First-principles data

splitting of adsorbed CO2 into adsorbed CO and one oxygen adatom on the nitrogen-terminated (10-11) plane of epsilon-phase TaN
functional: rev-vdW-DF2
C-O bond length in the transition state (breaking bond): 1.81 Å
TS imaginary mode frequency with a frozen slab (absolute value): 225 cm^-1
transition-state net Bader charge of the adsorbate: -1.73 e
ZPE correction to Ea,fwd: -0.03 eV

HCHO* → CH2* + O* on Mo(321)
functional: rev-vdW-DF2
C-O bond length in the transition state (breaking bond): 1.71 Å
TS imaginary mode frequency with a frozen slab (absolute value): 480 cm^-1
transition-state net Bader charge of the adsorbate: -1.24 e
ZPE correction to Ea,fwd: -0.06 eV

CO* → C* + O* on Al/Co-terminated CoAl(110)
functional: rev-vdW-DF2
C-O bond length in the transition state (breaking bond): 1.75 Å
TS imaginary mode frequency with a frozen slab (absolute value): 474 cm^-1
transition-state net Bader charge of the adsorbate: -1.87 e
ZPE correction to Ea,fwd: -0.07 eV

splitting of chemisorbed or physisorbed COOH into CO* + OH* on aluminum-terminated θ-CuAl2(001)
functional: rev-vdW-DF2
C-O bond length in the transition state (breaking bond): 1.74 Å
TS imaginary mode frequency with a frozen slab (absolute value): 205 cm^-1
transition-state net Bader charge of the adsorbate: -2.26 e
ZPE correction to Ea,fwd: -0.08 eV

the reaction CH3OH* → CH3* + OH* on Si-terminated PtSi(011) (axes b < a < c)
functional: rev-vdW-DF2
C-O bond length in the transition state (breaking bond): 2.08 Å
TS imaginary mode frequency with a frozen slab (absolute value): 386 cm^-1
transition-state net Bader charge of the adsorbate: -0.43 e
ZPE correction to Ea,fwd: -0.15 eV

CH3OH* dissociation into CH3* and OH* on Rh(111) with 6.0 preadsorbed CO per nm², 1.01 nm² surface supercell
functional: rev-vdW-DF2
C-O bond length in the transition state (breaking bond): 2.07 Å
TS imaginary mode frequency with a frozen slab (absolute value): 402 cm^-1
transition-state net Bader charge of the adsorbate: -0.10 e
ZPE correction to Ea,fwd: -0.17 eV

CH3CCHC(CH3)O* + O* formation from acetylacetonate (acac*) on Al/Rh-terminated RhAl(110), acac: acetylacetonate
functional: rev-vdW-DF2
C-O bond length in the transition state (breaking bond): 1.95 Å
TS imaginary mode frequency with a frozen slab (absolute value): 349 cm^-1
transition-state net Bader charge of the adsorbate: -2.08 e
ZPE correction to Ea,fwd: -0.06 eV

fragmentation of surface-bound COOH into surface-bound CO and OH on the Si-terminated (021) plane of C49-type TiSi2 (a shortest, b longest)
functional: rev-vdW-DF2
C-O bond length in the transition state (breaking bond): 2.18 Å
TS imaginary mode frequency with a frozen slab (absolute value): 76 cm^-1
transition-state net Bader charge of the adsorbate: -0.97 e
ZPE correction to Ea,fwd: -0.11 eV

surface reaction HCHO* → CH2* + O* on the Ni-terminated δ-Ni2Si(100) surface (axes b < a < c)
functional: rev-vdW-DF2
C-O bond length in the transition state (breaking bond): 2.02 Å
TS imaginary mode frequency with a frozen slab (absolute value): 340 cm^-1
transition-state net Bader charge of the adsorbate: -1.31 e
ZPE correction to Ea,fwd: -0.06 eV

the reaction HCO* → CH* + O* on Ir(111) precovered with 5.8 CH per nm², 1.03 nm² cell
functional: rev-vdW-DF2
remark: the barrier may be too high, as the path starts above the reactants' lowest state
C-O bond length in the transition state (breaking bond): 1.85 Å
TS imaginary mode frequency with a frozen slab (absolute value): 515 cm^-1
transition-state net Bader charge of the adsorbate: -0.79 e
ZPE correction to Ea,fwd: -0.06 eV

elementary step CCH2OH* + * → CH2C* + OH* on Co(0001)
functional: rev-vdW-DF2
C-O bond length in the transition state (breaking bond): 1.86 Å
TS imaginary mode frequency with a frozen slab (absolute value): 444 cm^-1
transition-state net Bader charge of the adsorbate: -0.76 e
ZPE correction to Ea,fwd: -0.08 eV

CH3OH(ads) → CH3(ads) + OH(ads) on mixed-terminated (Ni/Si) NiSi(111)
functional: rev-vdW-DF2
C-O bond length in the transition state (breaking bond): 2.11 Å
TS imaginary mode frequency with a frozen slab (absolute value): 343 cm^-1
transition-state net Bader charge of the adsorbate: -0.51 e
ZPE correction to Ea,fwd: -0.16 eV

elementary step HCOOH* + * → HCO* + OH* on Ru(0001)
functional: rev-vdW-DF2
C-O bond length in the transition state (breaking bond): 1.95 Å
TS imaginary mode frequency with a frozen slab (absolute value): 285 cm^-1
transition-state net Bader charge of the adsorbate: -0.72 e
ZPE correction to Ea,fwd: -0.06 eV

CHCHCHCO* → CHCHCHC* + O* on Cu(111)
functional: rev-vdW-DF2
C-O bond length in the transition state (breaking bond): 2.11 Å
TS imaginary mode frequency with a frozen slab (absolute value): 301 cm^-1
transition-state net Bader charge of the adsorbate: -1.49 e
ZPE correction to Ea,fwd: -0.06 eV

the reaction CH3OH* → CH3* + OH* on Sc/Si-terminated ScSi(010) (axes c < a < b)
functional: rev-vdW-DF2
C-O bond length in the transition state (breaking bond): 1.90 Å
TS imaginary mode frequency with a frozen slab (absolute value): 502 cm^-1
transition-state net Bader charge of the adsorbate: -0.56 e
ZPE correction to Ea,fwd: -0.14 eV

conversion of *cyclo[C(CH2CH3)(O)CHCHCHCH] to *EtCp and *O on the (111) facet of Ni
functional: rev-vdW-DF2
C-O bond length in the transition state (breaking bond): 1.90 Å
TS imaginary mode frequency with a frozen slab (absolute value): 348 cm^-1
transition-state net Bader charge of the adsorbate: -0.89 e
ZPE correction to Ea,fwd: -0.05 eV

HCO(a) → CH(a) + O(a) on IrAl(110)-Al/Ir
functional: rev-vdW-DF2
C-O bond length in the transition state (breaking bond): 1.81 Å
TS imaginary mode frequency with a frozen slab (absolute value): 472 cm^-1
transition-state net Bader charge of the adsorbate: -1.33 e
ZPE correction to Ea,fwd: -0.07 eV

the reaction CO* → C* + O* on Al-terminated Al3Ti(110)
functional: rev-vdW-DF2
C-O bond length in the transition state (breaking bond): 1.71 Å
TS imaginary mode frequency with a frozen slab (absolute value): 384 cm^-1
transition-state net Bader charge of the adsorbate: -2.93 e
ZPE correction to Ea,fwd: -0.06 eV